First-principles data

We ran r²SCAN on P substituting for Si at the (011) twin boundary in C54 TiSi2 (substituting for Si 1.1 Å from the boundary plane, one solute atom per 1.13 nm², with a the shortest axis and c the longest) (remark: not checked against measurements) and found that its segregation energy from a substitutional site in bulk TiSi2 (negative if bound) is 0.04 eV.